{"formula": "Al₂Mg₃Pt₃", "sg": "P6₃/mcm", "case": "Ptᵢ×, 32-site supercell", "xc": "r2SCAN meta-GGA", "density of states within about 0.4 eV of the Fermi energy [states/eV per atom]": 0.331}
{"formula": "Sn6Si5C", "sg": "Cm", "case": "P substituting for Si (site 5 of 5), 1 in 15", "xc": "r2SCAN+SOC", "density of states within about 0.4 eV of the Fermi energy [states/eV per atom]": 0.152}
{"formula": "CaGa₄Pd₂Ru", "sg": "R3̄m", "case": "Sr_Ca, 1 out of 4", "xc": "HSEsol", "density of states within about 0.4 eV of the Fermi energy [states/eV per atom]": 0.292}
{"formula": "BiO₄Pd₂", "sg": "P1̄", "case": "Sn_Bi, 1 out of 4", "xc": "r2SCAN meta-GGA", "density of states within about 0.4 eV of the Fermi energy [states/eV per atom]": 0.198}
{"formula": "WS2", "sg": "Pmn21", "xc": "DFT-LDA", "density of states within about 0.4 eV of the Fermi energy [states/eV per atom]": 0.295}
{"formula": "CuNi₄Zr", "sg": "F4̄3m", "case": "V_Cu×, 24-site supercell", "xc": "DFT (PBEsol)", "density of states within about 0.4 eV of the Fermi energy [states/eV per atom]": 0.760}
{"formula": "epsilon-titanium(II) oxide", "case": "Gd_Ti (6-fold site), 1 out of 18", "xc": "r2SCAN meta-GGA", "density of states within about 0.4 eV of the Fermi energy [states/eV per atom]": 0.134, "spin polarisation of the electronic states near the Fermi level [%]": -0.27, "total spin moment m_s of the cell [Bohr magnetons]": 6.94, "largest local spin magnetic moment μ_spin [Bohr magnetons]": 6.753}
{"formula": "FeHf₄Si", "sg": "P4/mcc", "xc": "DFT (PBEsol)", "density of states within about 0.4 eV of the Fermi energy [states/eV per atom]": 1.080, "polycrystalline shear modulus in the Voigt-Reuss-Hill approximation [GPa]": 40.84, "VRH Young's modulus [GPa]": 111.1, "second-order elastic constant C11 [GPa]": 221.5, "second-order elastic constant C12 [GPa]": 122.8, "second-order elastic constant C13 [GPa]": 93.06}
{"formula": "Hf3NbAl2", "sg": "P-3m1", "case": "W substituting for Hf (11-fold site), 1 in 18", "xc": "HSE06 hybrid DFT", "density of states within about 0.4 eV of the Fermi energy [states/eV per atom]": 0.548}
{"formula": "Al₂CoRu", "sg": "Pmm2", "case": "V_Al× (next to 6 Al, 2 Co and 6 Ru), 24-site supercell", "xc": "MS-PBEl", "density of states within about 0.4 eV of the Fermi energy [states/eV per atom]": 0.680}
{"formula": "BaIrZr", "sg": "P4/nmm", "xc": "SOGGA", "density of states within about 0.4 eV of the Fermi energy [states/eV per atom]": 0.948}
{"formula": "CaPt₂SiZn", "sg": "P4/nmm", "case": "V_Si×, 30-site supercell", "xc": "GAM", "density of states within about 0.4 eV of the Fermi energy [states/eV per atom]": 0.441}